Calculated properties

Crystal, Space group, Functional, Result, observed
Ca2YWO6, C2/m, r²SCAN+U shifted to the HSE06 gap, n_∞ 2.11; high-frequency relative permittivity 4.45; refractive index at a wavelength of 589 nm 2.19; static electronic birefringence 0.048; double refraction for 589 nm light 0.060; photon energy hν at the 1 per micron onset of direct absorption 2.51 eV, -
ThB2O5, C2/c, r²SCAN shifted to the HSE06 gap, n_∞ 1.73; high-frequency relative permittivity 2.98; refractive index at a wavelength of 589 nm 1.74; static electronic birefringence 0.054; double refraction for 589 nm light 0.055; Abbe no. 61, "ThB2O5 (monoclinic, C2/m): refractive index = 1.729 (at 589.3 nm, least principal value, 298 K)"
AgCuIn2Sn2S8, Imm2, r²SCAN shifted to the HSE06 gap, n_∞ 2.75; high-frequency relative permittivity 7.56; refractive index at a wavelength of 589 nm 3.00; static electronic birefringence 0.035; double refraction for 589 nm light 0.057; photon energy hν at the 1 per micron onset of direct absorption 1.54 eV, -
K6MgO4, P63mc, r²SCAN shifted to the HSE06 gap, n_∞ 1.69; high-frequency relative permittivity 2.84; refractive index at a wavelength of 589 nm 1.73; static electronic birefringence 0.002; double refraction for 589 nm light 0.002; Abbe no. 20, -
SrLaAsSe, R3m, r²SCAN+rVV10 shifted to the HSE06 gap, n_∞ 2.77; high-frequency relative permittivity 7.70; refractive index at a wavelength of 589 nm 3.33; static electronic birefringence 0.106; double refraction for 589 nm light 0.008; photon energy hν at the 1 per micron onset of direct absorption 1.71 eV, -
OsOF4, P212121, r²SCAN+rVV10 shifted to the HSE06 gap, n_∞ 1.87; high-frequency relative permittivity 3.49; refractive index at a wavelength of 589 nm 1.95; static electronic birefringence 0.229; double refraction for 589 nm light 0.216; photon energy hν at the 1 per micron onset of direct absorption 2.61 eV, -
CaZnMn(AsO4)2(OH)·H2O, P1, r²SCAN+U shifted to the HSE06 gap, n_∞ 1.80; high-frequency relative permittivity 3.26; refractive index at a wavelength of 589 nm 1.83; static electronic birefringence 0.127; double refraction for 589 nm light 0.143; Abbe no. 37, -
C12H10N2, Pc, r²SCAN+rVV10 shifted to the HSE06 gap, n_∞ 1.92; high-frequency relative permittivity 3.67; refractive index at a wavelength of 589 nm 2.05; static electronic birefringence 0.652; double refraction for 589 nm light 0.883; photon energy hν at the 1 per micron onset of direct absorption 3.28 eV, -